4H-SiC, B on the C site next to O on the C site, 4H host, defect with charge 0 and Cs point-group symmetry | PBEsol at r²SCAN's lattice | average O–Si bond length over 2 bonds to the defect O: 1.842 angstrom | average B–Si bond length over 4 bonds to the defect B: 1.915 angstrom